Computed values

binary-encounter-Bethe (BEB) theory on Hartree-Fock orbitals with an ωB97M-V threshold predicts that gaseous AlH(tBu) (name: (tert-butyl)hydridoaluminium) (remark: not checked against measurements) has a peak total electron-impact ionization cross section of 14.8 Å² and an electron energy at the peak of the ionization cross section of 66 eV. binary-encounter-Bethe (BEB) theory on Hartree-Fock orbitals with an ωB97M-V threshold predicts that gaseous Al(vinyl) (name: vinylaluminium) (remark: not checked against measurements) has a peak total electron-impact ionization cross section of 8.90 Å² and an electron energy at the peak of the ionization cross section of 57 eV. binary-encounter-Bethe (BEB) theory on Hartree-Fock orbitals with an ωB97M-V threshold predicts that gaseous GaH3(thf) (name: trihydrido(tetrahydrofuran)gallium) (remark: not checked against measurements) has a peak total electron-impact ionization cross section of 15.1 Å² and an electron energy at the peak of the ionization cross section of 78 eV. binary-encounter-Bethe (BEB) theory on Hartree-Fock orbitals with an ωB97M-V threshold gives gaseous InF3(SMe2) (name: (dimethyl sulfide)trifluoroindium) (remark: not checked against measurements) a peak total electron-impact ionization cross section of 14.1 Å² and an electron energy at the peak of the ionization cross section of 96 eV. binary-encounter-Bethe (BEB) theory on Hartree-Fock orbitals with an ωB97M-V threshold gives gaseous WF4Cl (name: chlorotetrafluorotungsten) (remark: not checked against measurements; Hartree-Fock's electronic state may differ from DFT's) a peak total electron-impact ionization cross section of 9.73 Å² and an electron energy at the peak of the ionization cross section of 107 eV. binary-encounter-Bethe (BEB) theory on Hartree-Fock orbitals with an ωB97M-V threshold predicts that gaseous C(OH) (name: hydroxocarbon) (remark: not checked against measurements) has a peak total electron-impact ionization cross section of 3.61 Å² and an electron energy at the peak of the ionization cross section of 86 eV. binary-encounter-Bethe (BEB) theory on Hartree-Fock orbitals with an ωB97M-V threshold predicts that gaseous SnH3(OH) (name: trihydrido(hydroxo)tin) (remark: not checked against measurements) has a peak total electron-impact ionization cross section of 6.61 Å² and an electron energy at the peak of the ionization cross section of 71 eV. binary-encounter-Bethe (BEB) theory on Hartree-Fock orbitals with an ωB97M-V threshold predicts that gaseous W(CO)5(N2) (name: pentacarbonyl(dinitrogen)tungsten) (remark: not checked against measurements; its ionization threshold is unsure; Hartree-Fock's electronic state may differ from DFT's) has a peak total electron-impact ionization cross section of 20.6 Å² and an electron energy at the peak of the ionization cross section of 89 eV. binary-encounter-Bethe (BEB) theory on Hartree-Fock orbitals with an ωB97M-V threshold gives gaseous Mo(NtBu)(OH)2 (name: (tert-butylimido)dihydroxomolybdenum) (remark: not checked against measurements; Hartree-Fock's electronic state may differ from DFT's; a ground state's spin is unsure) a peak total electron-impact ionization cross section of 20.8 Å² and an electron energy at the peak of the ionization cross section of 80 eV. binary-encounter-Bethe (BEB) theory on Hartree-Fock orbitals with an ωB97M-V threshold gives gaseous AlMe(OMe) (name: methoxo(methyl)aluminium) (remark: not checked against measurements) a peak total electron-impact ionization cross section of 10.5 Å² and an electron energy at the peak of the ionization cross section of 71 eV. binary-encounter-Bethe (BEB) theory on Hartree-Fock orbitals with an ωB97M-V threshold predicts that gaseous FeI(CO)4 (name: tetracarbonyliodoiron) (remark: not checked against measurements; Hartree-Fock's electronic state may differ from DFT's) has a peak total electron-impact ionization cross section of 17.1 Å² and an electron energy at the peak of the ionization cross section of 86 eV. binary-encounter-Bethe (BEB) theory on Hartree-Fock orbitals with an ωB97M-V threshold gives gaseous IrF3 (name: iridium trifluoride) (remark: not checked against measurements; Hartree-Fock's electronic state may differ from DFT's) a peak total electron-impact ionization cross section of 7.19 Å² and an electron energy at the peak of the ionization cross section of 112 eV. binary-encounter-Bethe (BEB) theory on Hartree-Fock orbitals with an ωB97M-V threshold predicts that gaseous WCp(CO) (name: carbonyl(cyclopentadienyl)tungsten) (remark: not checked against measurements; Hartree-Fock's electronic state may differ from DFT's; a ground state's spin is unsure) has a peak total electron-impact ionization cross section of 18.3 Å² and an electron energy at the peak of the ionization cross section of 74 eV. binary-encounter-Bethe (BEB) theory on Hartree-Fock orbitals with an ωB97M-V threshold predicts that gaseous P(tBu) (name: (tert-butyl)phosphorus) (remark: not checked against measurements) has a peak total electron-impact ionization cross section of 14.4 Å² and an electron energy at the peak of the ionization cross section of 69 eV. binary-encounter-Bethe (BEB) theory on Hartree-Fock orbitals with an ωB97M-V threshold gives gaseous GeCl3I (name: trichloroiodogermane) (remark: not checked against measurements) a peak total electron-impact ionization cross section of 16.5 Å² and an electron energy at the peak of the ionization cross section of 65 eV. binary-encounter-Bethe (BEB) theory on Hartree-Fock orbitals with an ωB97M-V threshold gives gaseous GaBr3(PMe3) (name: tribromo(trimethylphosphine)gallium) (remark: not checked against measurements) a peak total electron-impact ionization cross section of 25.9 Å² and an electron energy at the peak of the ionization cross section of 67 eV. binary-encounter-Bethe (BEB) theory on Hartree-Fock orbitals with an ωB97M-V threshold predicts that gaseous Ru(NH2)3 (name: triamidoruthenium) (remark: not checked against measurements; Hartree-Fock's electronic state may differ from DFT's) has a peak total electron-impact ionization cross section of 13.2 Å² and an electron energy at the peak of the ionization cross section of 78 eV. binary-encounter-Bethe (BEB) theory on Hartree-Fock orbitals with an ωB97M-V threshold gives gaseous MgEtCl (name: chloro(ethyl)magnesium) (remark: not checked against measurements) a peak total electron-impact ionization cross section of 11.8 Å² and an electron energy at the peak of the ionization cross section of 66 eV. binary-encounter-Bethe (BEB) theory on Hartree-Fock orbitals with an ωB97M-V threshold gives gaseous P(OEt)2 (name: diethoxophosphorus) (remark: not checked against measurements) a peak total electron-impact ionization cross section of 16.3 Å² and an electron energy at the peak of the ionization cross section of 80 eV. binary-encounter-Bethe (BEB) theory on Hartree-Fock orbitals with an ωB97M-V threshold predicts that gaseous SnBr2 (name: tin dibromide) (remark: not checked against measurements) has a peak total electron-impact ionization cross section of 12.2 Å² and an electron energy at the peak of the ionization cross section of 57 eV. binary-encounter-Bethe (BEB) theory on Hartree-Fock orbitals with an ωB97M-V threshold predicts that gaseous OsH2 (name: osmium dihydride) (remark: not checked against measurements; Hartree-Fock's electronic state may differ from DFT's) has a peak total electron-impact ionization cross section of 7.59 Å² and an electron energy at the peak of the ionization cross section of 65 eV. binary-encounter-Bethe (BEB) theory on Hartree-Fock orbitals with an ωB97M-V threshold predicts that gaseous MoH2F (name: fluorodihydridomolybdenum) (remark: not checked against measurements; Hartree-Fock's electronic state may differ from DFT's) has a peak total electron-impact ionization cross section of 6.52 Å² and an electron energy at the peak of the ionization cross section of 82 eV. binary-encounter-Bethe (BEB) theory on Hartree-Fock orbitals with an ωB97M-V threshold gives gaseous ReH4 (name: rhenium tetrahydride) (remark: not checked against measurements; Hartree-Fock's electronic state may differ from DFT's) a peak total electron-impact ionization cross section of 7.42 Å² and an electron energy at the peak of the ionization cross section of 66 eV. binary-encounter-Bethe (BEB) theory on Hartree-Fock orbitals with an ωB97M-V threshold predicts that gaseous BH2(NEtMe) (name: (ethylmethylamino)borane) (remark: not checked against measurements) has a peak total electron-impact ionization cross section of 12.5 Å² and an electron energy at the peak of the ionization cross section of 76 eV.